With DFT (LDA), we obtain for the trigonal Ge₂Si(11-20) surface (P3m1) (slab thickness 7.9 Å, H-passivated) a valence band maximum below the vacuum level of 4.67 eV.